Simulation summary

G0W0 with spin-orbit coupling run on RbGeI2Cl (space group Cm) finished: calculated band gap = 1.26 eV
G0W0 with spin-orbit coupling run on Be3B7N7Te3 (space group P1) finished: calculated band gap = 2.30 eV
HSE06+D3 run on NiMo17S36 (space group Amm2) finished: calculated band gap = 0.46 eV
hybrid DFT (HSE06) run on CsScTe2 (space group R-3m) finished: calculated band gap = 1.53 eV
r2SCAN+rVV10 run on LaBiO (space group P4/nmm) finished: calculated band gap = 0.00 eV
HSE06+D3 run on CuBTe2 (space group P-3m1) finished: calculated band gap = 0.00 eV
DFT (r2SCAN) run on Lu3ZnPO3F2 (space group R-3m) finished: calculated band gap = 1.51 eV
hybrid DFT (HSE06) run on Cu2SiS3 (space group C2) finished: calculated band gap = 1.59 eV; vs measured: Cu2SiS3 (phase not stated): band gap = 2.56 eV
r2SCAN+rVV10 run on Na17CaMg18IrBi17 (space group P4mm) finished: calculated band gap = 0.00 eV
hybrid DFT (HSE06) run on double perovskite Sr2ScNbO6 (space group P21/c) finished: calculated band gap = 4.58 eV
HSEsol run on CuMg7Hg23BS32 (space group Cm) finished: calculated band gap = 0.98 eV
r2SCAN+U run on cubic perovskite AgNiF3 (space group Pm-3m) finished: calculated band gap = 2.44 eV
DFT (r2SCAN) run on Ti7B4C5 (space group R-3m) finished: calculated band gap = 0.00 eV
hybrid DFT (HSE06) run on Lu2Te3 (space group C2/m) finished: calculated band gap = 1.39 eV
hybrid DFT (HSE06) run on Y3O4F (space group Cmc21) finished: calculated band gap = 5.41 eV
G0W0 with spin-orbit coupling run on BaAu2O2 (space group I41/amd) finished: calculated band gap = 2.65 eV
DFT (r2SCAN) run on TlZnB5O10 (space group Ibam) finished: calculated band gap = 2.57 eV
HSEsol run on Ag20Bi3RuF32 (space group I-4) finished: calculated band gap = 3.02 eV
DFT (r2SCAN) run on half-Heusler ZrNiSi finished: calculated band gap = 0.95 eV
hybrid DFT (HSE06) run on In8Se7S5 (space group Imm2) finished: calculated band gap = 1.49 eV
GW (G0W0 from r2SCAN) run on half-Heusler HfPtSn, start: r²SCAN finished: calculated band gap = 1.17 eV
hybrid DFT (HSE06) run on PbHfS3 (space group Pnma) finished: calculated band gap = 2.16 eV
hybrid DFT (HSE06) run on (NS2)(AsF6) (space group C2/m) finished: calculated band gap = 3.33 eV
hybrid DFT (HSE06) run on NaLiCaI4 (space group P4122) finished: calculated band gap = 5.02 eV